Computed values

[DFT-PBE] B2 NiAl (110), film thickness 4.1 Å: average nearest-neighbor distance = 2.484 Å, film thickness (nucleus to nucleus) = 2.149 Å, minimum nearest-neighbour distance = 2.484 Å
[DFT-PBE] Ge2SnN4 (R3m): formation energy per atom = 0.21 eV atom⁻¹
[DFT-PBEsol] ZrWC2 (11-20) (P-6m2), film thickness 9.1 Å: average nearest-neighbor distance = 2.127 Å, film thickness (nucleus to nucleus) = 7.926 Å, minimum nearest-neighbour distance = 1.985 Å
[DFT-PBEsol] Sc5InN6 (P-3m1), neutral In-on-Sc antisite defect (site 1 of 3), relative to the pure elements, supercell of 36 atoms (remark: doubtful): formation enthalpy = 4.60 eV
[DFT-PBEsol] ordered PbS0.8Te0.2 (I4/m), neutral Pb vacancy defect (next to 4 S and 2 Te), relative to the pure elements, supercell of 30 atoms: formation enthalpy = 1.83 eV
[DFT (r2SCAN)] TaWSi4 (Cmmm), neutral Si vacancy defect (next to 5 Si, 3 Ta and 2 W), supercell size: 36 atoms: electronic DOS in a window of about ±0.4 eV centered on the Fermi energy = 0.315 states/eV per atom
[DFT-PBEsol] ordered Mg0.5Zn0.5O (R-3m): m_e* = 0.27 m0
[HSE03] TiSn3S7Se, sheet: computed widest DOS gap near the Fermi level E_F = 1.171 eV, computed energy gap between occupied and unoccupied states = 1.171 eV
[DFT (r2SCAN)] Mg5ZnAl4N8 (P1): average volume per atom = 11.0 Å3/atom
[DFT-PBEsol] SrPbTi2O6 (P4mm): computed electronic band gap = 1.64 eV; vs measured: Pb0.5Sr0.5TiO3 (alloy): optical gap 3.55 eV (film)
[DFT-PBE] FeNi6 (100) (C2/m), film thickness 8.2 Å: surface energy γ = 2.17 J m-2
[rVV10] MoSeTe (R3m), sheet, 3 layers (remark: doubtful): electron affinity χ = 5.47 eV